Relaxed structures from a DFT study of Al on Si's site near the interface of Si4O5N2 on Si(001)

They can include metastable forms and reference structures, such as a clean host or a free molecule. Learned potentials proposed many of the starting structures, and made any amorphous part.

A periodic cell (AlH6N22O54Si153, charge -1), relaxed in HSE06:
236
Lattice="11.5491 0 0 0 11.5491 0 -0.5436 -0.5228 28.8671" pbc="T T T"
O 10.921 7.323 0.195
O 0.384 11.357 0.349
O 3.298 11.322 0.354
Si 10.292 11.441 0.512
Si 2.199 3.494 0.638
Si 9.288 3.853 0.627
O 5.173 6.044 0.627
Si 4.938 11.259 0.637
Si 4.571 7.543 0.686
Si 5.203 3.303 0.841
Si 9.477 7.445 1.015
Si 2.268 7.562 1.042
Si 1.84 11.35 1.15
Si 9.547 1.793 1.85
O 5.547 8.088 1.872
Si 1.778 5.484 2.015
Si 9.543 9.584 1.966
Si 5.479 1.468 2.149
Si 5.467 5.248 2.067
Si 1.855 1.816 2.274
Si 9.343 5.529 2.273
Si 5.524 9.677 2.309
Si 1.811 9.409 2.39
Si 7.576 1.712 3.288
Si 11.353 1.855 3.428
Si 11.393 5.558 3.432
Si 7.612 9.659 3.404
Si 3.623 5.558 3.51
Si 7.369 5.624 3.463
Si 11.328 9.456 3.522
Si 3.705 1.713 3.663
Si 3.676 9.566 3.756
Si 7.486 3.649 4.75
Si 7.481 7.626 4.733
Si 7.571 -0.067 4.841
Si 11.347 7.495 4.817
Si 11.359 11.447 4.793
Si 3.696 3.688 4.926
Si 11.371 3.704 4.868
Si 3.687 7.508 4.881
Si 3.641 11.44 5.079
Si 9.401 7.534 6.145
Si 9.473 -0.109 6.203
Si 1.739 3.682 6.242
Si 5.637 3.671 6.23
Si 9.408 3.699 6.17
Si 1.724 7.536 6.192
Si 5.623 7.561 6.202
Si 5.654 11.416 6.245
Si 1.659 11.433 6.265
Si 9.412 5.628 7.545
Si 1.701 9.473 7.543
Si 9.439 9.477 7.518
Si 1.716 1.781 7.619
Si 5.617 1.765 7.604
Si 9.448 1.792 7.577
Si 1.737 5.628 7.581
Si 5.641 5.627 7.56
Si 5.607 9.478 7.574
Si 3.671 1.751 8.927
Si 7.531 1.757 8.948
Si 3.69 5.633 8.918
Si 11.347 5.631 8.927
Si 3.637 9.496 8.882
Si 7.534 9.486 8.918
Si 11.351 9.485 8.909
Si 11.358 1.779 8.963
Si 7.527 5.63 8.953
Si -0.18 -0.162 10.315
Si 3.651 -0.168 10.291
Si 7.519 -0.162 10.323
Si -0.18 3.697 10.295
Si 3.678 3.677 10.261
Si 7.517 3.681 10.275
Si -0.18 7.586 10.273
Si 3.652 7.594 10.256
Si 7.527 7.58 10.284
Si 9.431 3.644 11.615
Si 1.765 3.659 11.634
Si 5.593 3.683 11.624
Si 9.459 7.606 11.629
Si 5.576 7.66 11.607
Si 1.756 -0.172 11.691
Si 5.56 -0.163 11.664
Si 9.451 -0.156 11.684
Si 1.74 7.557 11.653
Si 9.478 5.613 12.838
Si 5.532 5.693 12.838
Si 5.559 1.759 13.012
Si 1.75 5.587 12.96
Si 1.74 1.757 13.057
Si 9.438 1.762 13.051
Si 1.798 9.457 13.076
Si 5.61 9.52 13.11
Si 9.442 9.492 13.073
Si 7.51 5.776 14.029
Si -0.218 5.435 14.245
Si 3.693 5.671 14.299
Si -0.191 1.71 14.435
Si 7.475 1.725 14.376
Si 3.67 1.81 14.428
Si -0.157 9.412 14.392
Si 3.707 9.453 14.522
Si 7.55 9.622 14.513
Si 7.328 3.863 15.275
Si -0.13 7.357 15.525
Si 7.529 7.54 15.581
Si 3.606 3.807 15.732
Si -0.192 -0.241 15.793
Si 3.724 -0.104 15.804
Si -0.272 3.613 15.828
Si 3.739 7.464 15.864
Si 7.608 -0.015 16.048
Si 9.059 3.859 16.747
Si 5.616 4.446 16.779
Si 9.481 7.069 16.773
Si 5.786 6.794 16.947
Si 1.689 6.867 16.912
Si 1.736 0.19 17.004
H 1.717 1.69 16.986
Si 1.699 4.367 17.051
Si 5.561 -0.04 17.305
N 9.29 5.421 17.421
Si 9.671 -0.052 17.455
O 8.281 2.748 17.753
O 1.392 7.825 18.216
O 5.35 10.116 18.203
O 6.025 3.946 18.321
N 5.623 1.347 18.409
N 9.756 7.633 18.401
O 9.451 10.223 18.432
O 10.241 1.096 18.504
O 1.977 3.709 18.534
O 6.299 6.965 18.499
Si 6.879 2.592 18.582
Si 9.698 6.013 18.955
Si 1.835 -0.051 19.338
Si 9.376 8.937 19.409
O 11.129 5.464 19.471
Si 4.421 9.944 19.549
N 3.547 -0.104 19.596
O 3.417 8.668 19.557
Si 1.811 8.369 19.672
Si 4.521 1.322 19.781
N 1.035 1.489 19.922
Si 7.142 7.063 19.889
Si 10.859 1.311 20.011
Si 1.911 3.042 20.017
N 7.793 8.671 20.01
N 1.182 9.986 20.009
O 7.376 2.308 20.081
N 8.491 5.939 20.134
N 3.468 2.522 20.559
O 1.361 7.108 20.669
O 10.376 9.029 20.732
O 7.543 -0.302 20.807
O 10.105 2.485 20.832
Si 0.443 5.713 20.83
O 5.407 9.709 20.804
O 10.621 -0.014 20.891
H 6.134 6.837 20.926
O 1.316 4.297 20.953
Si 7.009 9.743 21.074
Si 7.023 1.185 21.217
Si -0.089 10.185 21.158
N 5.346 1.154 21.321
Si 9.026 5.662 21.748
N 10.759 5.895 22.045
H 2.882 0.525 22.073
Si 3.866 1.609 22.067
Si 9.237 2.665 22.219
O 8.639 4.16 22.191
O 7.956 1.679 22.428
O 8.091 6.711 22.548
O 7.312 9.271 22.601
O 0.588 10.332 22.626
Si 7.232 7.822 23.333
O 5.647 7.441 23.375
O 10.176 2.384 23.47
O 3.963 2.035 23.633
H 1.152 4.627 23.827
Si 10.972 6.161 23.752
O 10.809 7.732 24.146
Si 1.014 10.88 24.129
N 0.879 5.47 24.314
O 3.264 8.126 24.327
O 2.507 -0.04 24.352
H 7.128 4.346 24.401
O 9.624 5.534 24.423
O 0.009 0.499 24.531
Si 4.725 7.523 24.704
Si 3.586 1.046 24.917
Si 10.487 1.655 24.886
N 7.833 7.757 24.93
N 0.898 9.491 25.108
N 7.131 4.965 25.197
Si 8.407 6.099 25.335
O 4.908 0.256 25.423
O 4.633 6.041 25.385
Si 10.93 8.768 25.397
O 9.196 0.902 25.542
Si 2.223 8.521 25.53
O 9.791 9.908 25.466
O 11.016 2.761 25.858
N 5.388 8.621 25.851
Si 1.352 5.572 25.99
N 7.273 10.56 26.047
O 3.068 1.972 26.13
Si 7.068 8.839 26.057
Si 5.755 5.158 26.19
O 1.864 7.098 26.186
Si 8.906 11.032 26.246
O 2.499 4.488 26.393
O 2.974 9.399 26.649
Si 5.924 -0.079 26.663
N 5.111 3.693 26.818
O 10.921 7.987 26.799
N 8.917 6.204 26.944
Si 3.407 3.308 27.026
N 0.056 5.34 27.03
Si 4.454 9.106 27.193
O 6.46 1.305 27.306
Al -0.388 3.578 27.352
O 6.326 6.049 27.433
Si 10.517 6.54 27.454
O 7.469 8.394 27.57
O 9.233 -0.492 27.844
Si 6.084 2.762 27.944
Si 7.665 6.808 27.948
N 5.095 10.546 27.901
O 0.752 2.651 28.247
O 4.357 7.912 28.26
O 7.442 3.422 28.501
O 9.936 3.657 28.534
H 1.236 7.305 28.548
N 3.214 3.01 28.746

A periodic cell (AlH6N22O54Si153, net moment 1 μB), relaxed in HSE06:
236
Lattice="11.5491 0 0 0 11.5491 0 -0.5436 -0.5228 28.8671" pbc="T T T"
O 10.921 7.323 0.196
O 3.298 11.328 0.378
O 0.382 11.36 0.369
Si 10.287 11.447 0.506
Si 2.197 3.487 0.626
Si 9.282 3.859 0.62
O 5.172 6.042 0.632
Si 4.944 11.268 0.63
Si 4.576 7.545 0.681
Si 5.199 3.299 0.827
Si 9.475 7.445 1.004
Si 2.27 7.561 1.035
Si 1.838 11.356 1.154
Si 9.541 1.799 1.857
O 5.552 8.094 1.867
Si 1.778 5.486 2.029
Si 9.535 9.583 1.967
Si 5.468 5.245 2.067
Si 5.484 1.475 2.158
Si 1.849 1.826 2.297
Si 9.342 5.535 2.275
Si 5.526 9.677 2.317
Si 1.808 9.399 2.401
Si 7.578 1.715 3.295
Si 11.344 1.859 3.432
Si 11.389 5.553 3.431
Si 7.612 9.662 3.412
Si 3.624 5.546 3.511
Si 7.37 5.619 3.464
Si 11.319 9.464 3.519
Si 3.709 1.712 3.665
Si 3.672 9.565 3.758
Si 7.482 7.625 4.733
Si 7.573 -0.067 4.848
Si 7.486 3.651 4.758
Si 11.349 7.496 4.816
Si 11.357 11.446 4.803
Si 3.695 3.686 4.938
Si 11.368 3.709 4.879
Si 3.69 7.501 4.885
Si 3.643 11.434 5.087
Si 9.4 7.535 6.143
Si 9.471 -0.106 6.21
Si 1.738 3.681 6.247
Si 5.639 3.669 6.236
Si 9.406 3.698 6.177
Si 1.725 7.536 6.191
Si 5.627 7.56 6.202
Si 5.657 11.418 6.25
Si 1.657 -0.114 6.269
Si 9.414 5.63 7.545
Si 1.706 9.473 7.544
Si 9.441 9.477 7.519
Si 1.717 1.781 7.625
Si 5.617 1.765 7.61
Si 9.449 1.793 7.583
Si 1.737 5.629 7.582
Si 5.637 5.627 7.562
Si 5.608 9.477 7.575
Si 3.671 1.751 8.931
Si 3.689 5.635 8.92
Si 11.347 5.634 8.928
Si 3.639 9.495 8.883
Si 7.535 9.486 8.918
Si 11.351 9.485 8.909
Si 7.531 1.756 8.951
Si 11.357 1.779 8.967
Si 7.528 5.633 8.951
Si -0.177 -0.163 10.315
Si 3.652 -0.168 10.292
Si 7.52 -0.163 10.324
Si -0.179 3.699 10.294
Si 3.676 3.679 10.261
Si 7.516 3.683 10.273
Si -0.178 7.586 10.272
Si 3.652 7.594 10.258
Si 7.527 7.579 10.283
Si 9.431 3.646 11.613
Si 1.765 3.66 11.636
Si 5.592 3.685 11.623
Si 9.459 7.607 11.627
Si 5.577 7.661 11.607
Si 1.756 -0.172 11.692
Si 5.561 -0.163 11.664
Si 9.452 -0.157 11.682
Si 1.741 7.559 11.655
Si 9.478 5.614 12.835
Si 5.53 5.694 12.837
Si 5.559 1.761 13.009
Si 9.439 1.762 13.048
Si 1.75 5.589 12.96
Si 1.74 1.757 13.055
Si 1.799 9.458 13.077
Si 5.611 9.52 13.109
Si 9.443 9.492 13.072
Si 7.509 5.777 14.028
Si -0.219 5.435 14.245
Si 3.691 5.673 14.3
Si -0.19 1.709 14.434
Si 7.476 1.726 14.373
Si 3.67 1.811 14.428
Si -0.157 9.412 14.392
Si 3.707 9.454 14.523
Si 7.55 9.623 14.512
Si 7.328 3.864 15.272
Si -0.131 7.357 15.524
Si 7.528 7.54 15.579
Si 3.606 3.807 15.73
Si -0.191 -0.241 15.791
Si 3.724 -0.103 15.804
Si -0.272 3.613 15.827
Si 3.738 7.465 15.864
Si 7.608 -0.013 16.046
Si 9.058 3.859 16.746
Si 5.617 4.447 16.777
Si 9.48 7.068 16.772
Si 5.786 6.796 16.947
Si 1.688 6.869 16.913
Si 1.737 0.191 17.005
H 1.716 1.691 16.979
Si 1.699 4.368 17.051
Si 5.561 -0.039 17.306
N 9.289 5.42 17.418
Si 9.672 -0.051 17.456
O 8.28 2.746 17.748
O 1.39 7.828 18.214
O 5.35 10.116 18.199
O 6.027 3.947 18.316
N 5.624 1.348 18.407
N 9.754 7.633 18.398
O 9.449 10.223 18.427
O 10.243 1.098 18.5
O 1.977 3.708 18.531
O 6.3 6.966 18.496
Si 6.88 2.592 18.582
Si 9.697 6.013 18.954
Si 1.836 -0.049 19.34
Si 9.375 8.938 19.407
O 11.129 5.465 19.467
Si 4.421 9.944 19.547
N 3.548 -0.102 19.593
O 3.417 8.669 19.552
Si 1.811 8.371 19.671
Si 4.521 1.323 19.78
N 1.036 1.49 19.92
Si 7.141 7.064 19.888
Si 10.86 1.313 20.009
Si 1.911 3.043 20.015
N 7.792 8.671 20.008
N 1.182 9.988 20.009
O 7.377 2.309 20.08
N 8.49 5.939 20.132
N 3.469 2.523 20.557
O 1.36 7.109 20.666
O 10.375 9.029 20.728
O 7.543 -0.301 20.805
O 10.104 2.487 20.828
Si 0.444 5.714 20.826
O 5.407 9.71 20.802
O 10.62 -0.013 20.888
H 6.133 6.837 20.925
O 1.316 4.299 20.951
Si 7.009 9.744 21.072
Si 7.024 1.186 21.216
Si -0.091 10.186 21.155
N 5.346 1.155 21.32
Si 9.026 5.661 21.745
N 10.759 5.896 22.043
H 2.881 0.528 22.072
Si 3.867 1.611 22.064
Si 9.237 2.665 22.215
O 8.641 4.161 22.192
O 7.957 1.679 22.428
O 8.093 6.708 22.551
O 7.313 9.272 22.6
O 0.582 10.331 22.626
Si 7.232 7.823 23.328
O 5.647 7.442 23.375
O 10.18 2.381 23.464
O 3.962 2.035 23.634
Si 10.972 6.161 23.747
H 1.176 4.649 23.813
O 10.804 7.731 24.148
Si 1.012 10.878 24.125
N 0.88 5.475 24.315
O 3.262 8.129 24.33
O 2.507 -0.046 24.352
H 7.128 4.343 24.401
O 9.629 5.531 24.427
O 0.01 0.497 24.539
Si 4.723 7.525 24.7
Si 3.584 1.042 24.91
Si 10.487 1.656 24.88
N 7.832 7.756 24.93
N 0.896 9.491 25.11
N 7.132 4.963 25.197
Si 8.408 6.099 25.328
O 4.906 0.255 25.424
O 4.63 6.045 25.386
Si 10.929 8.768 25.395
O 9.194 0.906 25.54
Si 2.22 8.521 25.531
O 9.79 9.907 25.469
N 5.388 8.623 25.85
O 11.014 2.76 25.857
Si 1.351 5.576 25.987
N 7.274 10.56 26.05
O 3.068 1.965 26.13
Si 7.069 8.839 26.053
Si 5.754 5.161 26.183
O 1.867 7.098 26.196
Si 8.907 11.035 26.238
O 2.495 4.487 26.396
Si 5.925 -0.078 26.656
O 2.969 9.4 26.655
N 5.108 3.695 26.814
O 10.92 7.989 26.801
N 8.915 6.203 26.942
Si 3.407 3.305 27.01
N 0.057 5.341 27.035
Si 4.452 9.108 27.187
O 6.463 1.304 27.306
Al -0.395 3.58 27.344
O 6.322 6.045 27.435
Si 10.516 6.541 27.449
O 7.464 8.394 27.57
O 9.237 -0.485 27.842
Si 6.083 2.762 27.93
Si 7.662 6.808 27.939
N 5.092 10.549 27.901
O 0.731 2.643 28.256
O 4.358 7.92 28.264
O 7.432 3.425 28.507
O 9.932 3.663 28.535
H 1.228 7.311 28.548
N 3.209 3.004 28.742

A periodic cell (AlH12N44O108Si307, charge -1), relaxed in HSE06:
472
Lattice="11.5491 11.5491 0 -11.5491 11.5491 0 -0.5436 -0.5228 28.8671" pbc="T T T"
O -0.624 7.323 0.19
O -0.635 18.829 0.166
O -11.16 11.354 0.348
O 0.39 11.356 0.34
O -8.248 11.319 0.357
O 3.304 11.321 0.354
Si -1.252 11.415 0.525
Si 10.298 11.446 0.517
Si 2.196 3.504 0.645
Si -2.259 3.85 0.623
O 5.171 6.042 0.621
Si -6.608 11.254 0.639
Si 4.946 11.253 0.639
Si -2.25 15.382 0.579
O 5.155 17.58 0.625
Si -6.97 7.539 0.686
Si 4.572 7.542 0.682
Si 2.197 15.107 0.666
Si 5.181 14.838 0.84
Si -6.352 14.851 0.837
Si -2.066 7.443 1.012
Si 2.269 7.566 1.04
Si -2.076 18.998 1.004
Si 2.279 19.131 1.05
Si 1.845 11.344 1.146
Si -9.705 11.358 1.152
Si -1.987 13.336 1.834
O -5.993 8.078 1.871
O 5.555 8.084 1.864
Si 9.555 13.345 1.852
Si 1.785 5.491 2.02
Si -1.998 9.573 1.98
Si 9.553 9.585 1.964
Si 1.795 17.068 2.047
Si -6.065 13.017 2.144
Si -6.08 16.794 2.061
Si 5.469 16.785 2.063
Si 5.484 13.01 2.15
Si 1.844 13.374 2.249
Si -2.174 17.066 2.232
Si -2.191 5.527 2.268
Si -6.016 9.67 2.308
Si 5.532 9.671 2.307
Si -9.689 13.371 2.278
Si 1.817 9.41 2.394
Si 1.816 20.972 2.399
Si -3.968 13.27 3.275
Si 7.582 13.262 3.287
Si -0.189 1.856 3.431
Si -0.149 5.559 3.437
Si -3.933 9.654 3.407
Si 7.62 9.653 3.4
Si -0.191 13.408 3.425
Si -0.152 17.106 3.438
Si -4.157 17.155 3.433
Si -4.17 5.616 3.454
Si 3.632 5.559 3.51
Si -0.21 9.452 3.529
Si 3.646 17.107 3.526
Si -0.215 21.005 3.525
Si 3.7 13.271 3.647
Si -7.837 13.263 3.663
Si -7.862 9.566 3.757
Si 3.685 9.565 3.755
Si -4.061 7.618 4.73
Si 7.499 7.612 4.715
Si -4.052 15.198 4.745
Si -0.193 7.493 4.823
Si -0.184 11.446 4.793
Si 11.364 11.448 4.796
Si -3.967 11.485 4.832
Si 7.577 11.479 4.836
Si 7.494 15.197 4.75
Si -0.197 19.048 4.82
Si -0.171 3.705 4.87
Si 3.695 7.508 4.882
Si -7.847 15.237 4.926
Si 3.7 15.232 4.931
Si -0.172 15.252 4.87
Si 3.696 19.063 4.888
Si -7.899 11.441 5.077
Si 3.64 11.446 5.066
Si -2.142 7.532 6.145
Si -2.143 19.081 6.144
Si -2.134 3.699 6.171
Si 1.747 3.683 6.243
Si 1.734 7.534 6.195
Si -5.915 7.56 6.204
Si 5.638 7.555 6.19
Si -5.886 11.421 6.24
Si -2.071 11.442 6.199
Si 5.655 11.421 6.234
Si 9.477 11.441 6.201
Si -5.905 15.223 6.224
Si -2.136 15.247 6.171
Si 1.746 15.231 6.245
Si 5.644 15.218 6.229
Si 1.732 19.083 6.194
Si -9.882 11.433 6.264
Si 1.665 11.435 6.263
Si -2.13 5.628 7.546
Si -2.104 9.477 7.515
Si 1.709 9.474 7.542
Si 9.444 9.478 7.516
Si -2.13 17.177 7.545
Si 1.709 21.023 7.542
Si 1.724 1.781 7.618
Si -5.902 5.625 7.561
Si 1.746 5.628 7.583
Si -5.931 9.482 7.57
Si 5.615 9.477 7.56
Si -5.924 13.317 7.601
Si -2.095 13.34 7.577
Si 1.722 13.329 7.62
Si 5.624 13.312 7.602
Si 9.453 13.34 7.577
Si -5.9 17.176 7.558
Si 1.745 17.178 7.583
Si -0.194 5.633 8.927
Si 3.698 5.633 8.918
Si -7.902 9.498 8.878
Si -4.006 9.488 8.917
Si -0.191 9.486 8.906
Si 3.648 9.495 8.875
Si 7.538 9.488 8.912
Si -7.87 13.302 8.924
Si -4.013 13.307 8.947
Si 3.678 13.3 8.926
Si 7.536 13.306 8.947
Si -0.195 17.181 8.927
Si 3.697 17.182 8.919
Si -0.192 21.035 8.906
Si -0.186 1.78 8.961
Si -4.015 5.63 8.952
Si -0.187 13.328 8.963
Si -4.015 17.18 8.951
Si -0.174 -0.161 10.313
Si -4.026 3.681 10.275
Si -0.173 3.697 10.294
Si -7.888 7.596 10.255
Si -4.015 7.581 10.284
Si -0.174 7.588 10.272
Si 3.659 7.596 10.255
Si 7.532 7.582 10.28
Si -7.89 11.383 10.288
Si -4.024 11.389 10.323
Si -0.175 11.387 10.314
Si 3.659 11.38 10.287
Si 7.525 11.387 10.322
Si -7.864 15.227 10.26
Si -4.026 15.231 10.274
Si -0.174 15.246 10.294
Si 3.685 15.226 10.261
Si -0.174 19.137 10.271
Si -2.11 3.646 11.613
Si 1.772 3.66 11.633
Si -2.084 7.608 11.628
Si -5.965 7.662 11.606
Si 5.582 7.661 11.605
Si -5.949 15.234 11.623
Si -2.111 15.194 11.613
Si 1.772 15.208 11.633
Si 5.6 15.233 11.624
Si 1.747 19.109 11.649
Si -2.087 19.157 11.625
Si 1.746 7.56 11.652
Si -9.787 11.38 11.686
Si -5.982 11.389 11.662
Si -2.092 11.394 11.683
Si 1.763 11.377 11.686
Si 5.567 11.389 11.662
Si 9.457 11.394 11.681
Si -2.063 5.615 12.836
Si -6.008 5.695 12.836
Si 5.539 5.695 12.837
Si -2.066 17.164 12.833
Si -2.104 1.763 13.05
Si 1.757 5.589 12.959
Si -5.983 13.31 13.012
Si 5.566 13.31 13.012
Si 1.758 17.138 12.956
Si 1.747 1.758 13.055
Si -9.745 9.46 13.073
Si -5.931 9.523 13.109
Si -2.1 9.494 13.075
Si 1.801 9.46 13.077
Si 5.615 9.523 13.108
Si 9.448 9.493 13.071
Si -2.104 13.312 13.051
Si 1.747 13.305 13.054
Si -4.031 5.778 14.026
Si -4.032 17.324 14.026
Si -0.21 5.439 14.244
Si -0.211 16.987 14.239
Si 3.698 5.673 14.298
Si 3.699 17.222 14.295
Si -0.184 1.711 14.433
Si -0.153 9.418 14.397
Si -4.067 13.276 14.374
Si -0.183 13.258 14.433
Si 7.483 13.278 14.373
Si -7.874 13.364 14.427
Si 3.674 13.361 14.427
Si -0.15 20.964 14.387
Si -7.836 9.457 14.52
Si 3.712 9.456 14.52
Si -3.992 9.625 14.513
Si 7.555 9.624 14.508
Si -4.216 3.867 15.273
Si -4.221 15.413 15.273
Si -0.123 7.361 15.527
Si -0.123 18.908 15.52
Si -4.013 7.541 15.577
Si -4.016 19.09 15.575
Si 3.606 3.811 15.734
Si 3.606 15.359 15.73
Si -0.268 3.616 15.827
Si -11.734 11.309 15.79
Si -0.189 11.315 15.802
Si 3.728 11.448 15.806
Si -7.816 11.451 15.804
Si -0.268 15.164 15.822
Si -7.803 7.467 15.86
Si 3.742 7.467 15.863
Si 7.614 11.537 16.046
Si -3.933 11.539 16.052
Si -2.485 3.864 16.744
Si -2.487 15.409 16.738
Si -2.062 7.075 16.772
Si -5.93 15.994 16.782
Si 5.618 15.998 16.775
Si -2.063 18.621 16.763
Si -5.757 6.796 16.941
Si 5.788 6.794 16.938
Si 1.694 6.875 16.918
Si 1.697 18.418 16.905
Si -9.805 11.744 17.001
Si 1.742 11.739 17.011
H -9.829 13.243 16.983
H 1.724 13.239 17
Si 1.7 15.918 17.047
Si 1.7 4.372 17.054
Si -5.979 11.514 17.306
Si 5.568 11.511 17.303
N -2.254 5.426 17.419
N -2.258 16.972 17.41
Si -1.874 11.512 17.469
Si 9.676 11.498 17.451
O -3.262 2.751 17.752
O -3.259 14.303 17.755
O 1.392 7.835 18.221
O -6.192 10.119 18.201
O 5.353 10.119 18.203
O 1.396 19.374 18.211
O -5.513 15.497 18.325
O 6.03 15.499 18.317
N -1.789 7.639 18.404
O -2.085 10.234 18.444
O 9.456 10.222 18.427
N -5.911 12.898 18.418
N 5.63 12.898 18.409
N -1.791 19.181 18.396
O -1.3 1.092 18.505
O 1.984 3.711 18.536
O -5.243 6.971 18.493
O 6.298 6.972 18.492
O -1.313 12.665 18.527
O 1.976 15.261 18.534
Si -4.656 14.144 18.591
Si 6.886 14.146 18.58
Si -1.854 17.56 18.943
Si -1.848 6.016 18.954
Si -9.705 11.503 19.335
Si 1.839 11.5 19.348
Si -2.167 8.943 19.413
Si -2.167 20.486 19.403
O -0.417 5.467 19.471
Si -7.123 9.947 19.545
Si 4.425 9.948 19.549
O -0.424 17.005 19.461
O -8.127 8.67 19.554
O 3.418 8.674 19.561
N 3.552 11.45 19.601
N -7.992 11.45 19.598
Si 1.813 8.373 19.68
Si 1.816 19.922 19.665
Si -7.018 12.875 19.786
Si 4.527 12.875 19.779
N 1.042 1.49 19.922
Si -4.403 7.068 19.884
N 1.04 13.042 19.934
Si -4.409 18.617 19.878
Si -0.682 1.309 20.01
Si 1.916 3.043 20.018
N -3.751 8.675 20.012
N 7.799 8.671 20.006
N -10.36 9.989 20.005
N 1.188 9.991 20.036
Si -0.684 12.869 20.03
Si 1.917 14.594 20.015
N -3.056 5.941 20.134
O -4.148 13.857 20.089
O 7.38 13.863 20.08
N -3.063 17.484 20.124
N -8.076 14.071 20.564
N 3.475 14.077 20.559
O 1.364 7.109 20.674
O -1.171 9.033 20.743
O 1.358 18.658 20.663
O -1.167 20.576 20.726
O -1.438 2.482 20.831
Si 0.445 5.714 20.83
O -6.14 9.714 20.803
O 5.412 9.71 20.803
O -3.997 11.248 20.826
O 7.548 11.25 20.804
Si 0.443 17.263 20.813
H -5.413 6.844 20.922
H 6.138 6.842 20.922
O -0.937 11.538 20.895
O 10.633 11.535 20.898
O -1.404 14.035 20.902
O 1.318 4.299 20.955
O 1.321 15.853 20.955
Si -4.539 9.743 21.076
Si 7.015 9.746 21.067
Si -0.094 10.194 21.17
Si -4.51 12.738 21.227
Si 7.03 12.738 21.214
Si -0.081 21.73 21.154
N -6.189 12.716 21.329
N 5.352 12.706 21.322
Si -2.523 5.66 21.745
Si -2.532 17.208 21.732
N -0.791 5.9 22.044
N -0.796 17.434 22.03
H -8.65 12.062 22.075
H 2.887 12.081 22.077
Si -7.677 13.157 22.069
Si 3.873 13.163 22.064
Si -2.304 2.66 22.219
O -2.9 4.157 22.195
O -2.912 15.713 22.207
Si -2.302 14.224 22.264
O -3.57 13.221 22.446
O 7.961 13.227 22.428
O -3.466 6.699 22.553
O -4.249 9.263 22.604
O 7.319 9.271 22.596
O -10.953 10.308 22.627
O -3.456 18.251 22.554
O 0.55 10.382 22.655
Si -4.328 7.813 23.329
Si 7.229 7.824 23.322
O -5.914 7.427 23.381
O 5.644 7.445 23.37
O -1.365 2.371 23.469
O -7.596 13.581 23.638
O 3.967 13.591 23.634
O -1.401 13.999 23.575
Si -0.576 6.168 23.747
H 1.254 16.289 23.736
Si -0.596 17.716 23.726
H 1.162 4.643 23.813
O -0.735 7.742 24.141
Si -10.531 10.857 24.128
O -0.762 19.293 24.09
Si 1.008 10.906 24.151
N 0.881 5.478 24.308
O 3.257 8.139 24.324
N 0.847 17.008 24.318
H -4.424 4.35 24.398
O -1.921 5.543 24.427
O -8.311 8.073 24.354
O -9.041 11.488 24.362
O 2.509 11.515 24.354
H -4.473 15.926 24.354
O -1.917 17.087 24.446
O 0.006 0.47 24.53
O 0.044 12.114 24.602
Si -6.83 7.507 24.711
Si 4.717 7.529 24.695
Si -1.049 1.642 24.882
N -3.724 7.756 24.928
Si -7.972 12.589 24.918
Si 3.595 12.596 24.912
Si -1.071 13.218 24.948
N -3.72 19.304 24.924
N 0.892 9.511 25.119
N 0.891 21.012 25.111
N -4.417 4.961 25.2
N -4.439 16.508 25.177
Si -3.143 6.101 25.334
Si -3.169 17.644 25.317
O -6.922 6.028 25.4
O 4.618 6.044 25.371
Si -0.623 8.775 25.393
O -6.646 11.805 25.425
O 4.913 11.812 25.426
Si -0.634 20.299 25.363
Si 2.218 8.531 25.529
O -1.754 9.928 25.456
O 9.786 9.887 25.486
O 9.209 12.444 25.548
Si -9.346 8.484 25.553
O -2.34 12.471 25.619
O -0.499 2.744 25.848
N -6.172 8.621 25.844
N 5.385 8.621 25.846
Si 1.349 5.577 25.983
N -4.28 10.56 26.045
N 7.275 10.558 26.048
O -0.548 14.324 25.991
Si 1.346 17.088 25.971
Si -4.491 8.836 26.051
Si 7.065 8.839 26.05
O -8.493 13.514 26.131
O 3.059 13.515 26.128
Si -5.787 5.151 26.196
O 1.856 7.106 26.182
Si -5.815 16.704 26.175
O 1.818 18.609 26.224
Si -2.65 11.018 26.267
Si 8.909 11.029 26.253
O 2.493 4.49 26.39
O 2.476 16.012 26.393
O 2.973 9.405 26.649
O -8.594 9.358 26.67
Si -5.632 11.468 26.663
Si 5.928 11.469 26.666
O -0.633 19.448 26.732
O -0.641 7.995 26.795
N -6.449 15.238 26.807
N 5.107 15.236 26.82
N -2.636 6.209 26.943
N -2.67 17.715 26.938
N 0.05 5.342 27.02
Si 3.415 14.846 27.021
Si -8.155 14.853 27.022
N 0.003 16.792 27.014
Si -7.099 9.098 27.195
Si 4.452 9.107 27.19
Al -0.39 3.576 27.338
O -5.089 12.851 27.308
O 6.466 12.853 27.312
O -5.222 6.038 27.442
Si -1.035 6.542 27.448
Si -0.399 15.156 27.361
O -5.244 17.591 27.422
Si -1.082 18.055 27.431
O -4.095 8.393 27.566
O 7.469 8.383 27.561
O 9.232 11.05 27.85
Si -3.885 6.81 27.949
N -6.462 10.541 27.896
N 5.098 10.543 27.9
O -2.325 11.024 27.861
Si -5.478 14.309 27.935
Si -3.911 18.348 27.946
Si 6.073 14.301 27.955
O 0.713 14.38 28.224
O 0.735 2.665 28.264
O -7.176 7.899 28.257
O 4.356 7.911 28.255
O -1.661 15.14 28.334
O -4.144 3.425 28.547
O -1.655 3.64 28.475
H 1.236 7.311 28.547
O -4.113 14.974 28.49
H 1.219 18.836 28.558
N 3.184 14.546 28.736
N -8.341 14.558 28.743
